Simulation summary

compound  system  theory  remark  result
amorphous Ga-Zn oxide (Ga:Zn = 1:5)  Zn atom (bonded to 4 O at 1.87 to 2.13 Å), defect-free, quenched sample 7  HSE06 on r2SCAN geometries  such values missed their lab check; a learned potential made the glass  zinc-67 quadrupolar coupling C_Q 25.7 MHz
non-crystalline Ga-Zn oxide of metal composition Ga:Zn = 1:2  O atom (bonded to 1 Ga and 3 Zn; 2.60 Å from the defect) at interstitial H (charge -1; as H on metal; nearest metals Zn at 1.6 Å, Zn at 1.7 Å, Zn at 2.0 Å, Zn at 2.7 Å and Zn at 3.4 Å)  HSE06 on r2SCAN geometries  such values missed their lab check; a learned potential made the glass; usually not the lowest form at this charge  ¹⁷O QCC (C_Q) -4.05 MHz